Calculated properties

Calculations on the Ca-Ag compound CaAg2 (space group C2/c) with optPBE-vdW yield a density of states within about 0.4 eV of the Fermi level of 0.398 states/eV per atom. With r2SCAN+rVV10, we obtain for a neutral W vacancy (site 3 of 4) in TaW2N3 (space group P3m1) (48-atom cell) a density of states within about 0.4 eV of the Fermi level of 0.470 states/eV per atom. Calculations on the hafnium molybdenum germanide HfMo11Ge4 (space group Cc) (pair in the far arrangement) with HSE06 yield a density of states within about 0.4 eV of the Fermi level of 0.389 states/eV per atom. Calculations on TaV2Fe3 (space group P4/mmm) with LDA yield a density of states within about 0.4 eV of the Fermi level of 1.052 states/eV per atom. Calculations on a cadmium substitutional on gallium in Au-Ga compound AuGa2 (space group I4/mmm) (-1% biaxial strain in the (001) plane, 1/16 doping) with r2SCAN+D3(BJ) yield a density of states within about 0.4 eV of the Fermi level of 0.297 states/eV per atom. With r2SCAN, we obtain for K substituting for La in LaRhSi2 (space group C2/c) (1 in 8) a density of states within about 0.4 eV of the Fermi level of 0.495 states/eV per atom. Calculations on a lanthanum substitutional on yttrium in barium yttrium palladium oxide Ba2YPdO6 (space group Fm-3m) (substitution level 1/4) with PBEsol yield a density of states within about 0.4 eV of the Fermi level of 0.732 states/eV per atom. With vdW-DF, we obtain for a neutral titanium vacancy (site 1 of 3) in titanium chromium aluminum carbide Ti3CrAl2C2 (space group P3m1) (simulation box of 32 atoms) a density of states within about 0.4 eV of the Fermi level of 0.527 states/eV per atom, a spin polarisation near the Fermi level of 3.10 % and a largest spin moment on one atom of 0.909 μB. Calculations on Mn2Rh9Ni (space group P4/mmm) with PBEsol (remark: doubtful) yield a density of states within about 0.4 eV of the Fermi level of 1.247 states/eV per atom, a spin polarisation near the Fermi level of 27.33 % and a largest spin moment on one atom of 2.553 μB. Calculations on a selenium substitutional on sulfur in niobium monosulfide (space group P-6m2) (3.7% Se-doped) with HSE06 yield a density of states within about 0.4 eV of the Fermi level of 0.501 states/eV per atom. Calculations on a copper substitutional on nickel in Mn-Ni-Zn compound MnNiZn6 (space group P4/mmm) (substitution level 1/4) with r2SCAN+rVV10 yield a density of states within about 0.4 eV of the Fermi level of 0.316 states/eV per atom, a spin polarisation near the Fermi level of -8.73 % and a largest spin moment on one atom of 3.615 μB. With PBEsol, we obtain for a neutral Ga vacancy (site 1 of 3) in Sr2Au3Ga4Bi (space group P-4m2) (30-atom cell) (remark: doubtful: it relaxed to a cell whose proportions differ from the given one's by over 8%) a density of states within about 0.4 eV of the Fermi level of 0.435 states/eV per atom. With PBEsol, we obtain for a neutral Sn vacancy (next to 3 La and 6 Mg) in MgLaSn (space group P31m) (27-atom cell) a density of states within about 0.4 eV of the Fermi level of 0.776 states/eV per atom. Calculations on scandium monotelluride (11-20) (space group P63/mmc) (film 4.1 angstroms in thickness) with PBEsol yield a density of states within about 0.4 eV of the Fermi level of 0.887 states/eV per atom. Calculations on a neutral selenium vacancy in In2CuS2Se2 (space group C2) (simulation box of 35 atoms) with r2SCAN yield a density of states within about 0.4 eV of the Fermi level of 0.563 states/eV per atom. Calculations on Sr substituting for Y (14-fold site) in Y3ZrRh4 (space group P4/mmm) (1 in 12) with r2SCAN yield a density of states within about 0.4 eV of the Fermi level of 0.520 states/eV per atom. Calculations on the Ca-Pt-Zn-Sn compound Ca2Pt4Zn3Sn (space group P-4m2) with PBEsol yield a density of states within about 0.4 eV of the Fermi level of 0.360 states/eV per atom. With r2SCAN, we obtain for neutral carbon on the nitrogen site in Ta2CN (space group P-6m2) (simulation box of 32 atoms) a density of states within about 0.4 eV of the Fermi level of 0.523 states/eV per atom. With HSE06, we obtain for a neutral barium vacancy in Ba-Zn-In compound BaZnIn (space group C2/m) (simulation box of 24 atoms) a density of states within about 0.4 eV of the Fermi level of 0.566 states/eV per atom. Calculations on the calcium platinum antimonide CaPt5Sb (space group P-1) with r2SCAN yield a density of states within about 0.4 eV of the Fermi level of 0.596 states/eV per atom. With PBEsol, we obtain for a hafnium substitutional on iron in Fe-Pt compound FePt3 (space group P4/mmm) (substitution level 1/8) a density of states within about 0.4 eV of the Fermi level of 0.885 states/eV per atom, a spin polarisation near the Fermi level of -3.30 %, a net spin moment of the cell of 4.652 μB and a largest spin moment on one atom of 3.332 μB. With PBEsol, we obtain for a chlorine substitutional on nitrogen in vanadium gallium nitride V3Ga2N (space group P4132) (substitution level 1/4) a density of states within about 0.4 eV of the Fermi level of 0.719 states/eV per atom. With r2SCAN, we obtain for the Ti-Ni-Cu compound Ti4NiCu3 (space group Pmm2) a density of states within about 0.4 eV of the Fermi level of 0.622 states/eV per atom. Calculations on the Ti-Mo-Pd compound TiMoPd6 (space group Pmm2) with optB88-vdW yield a density of states within about 0.4 eV of the Fermi level of 0.684 states/eV per atom.